DFT results

- hexagonal MoC (molybdenum monocarbide) (P6<sub>3</sub>/mmc): r2SCAN meta-GGA volume 11.9 Å³/atom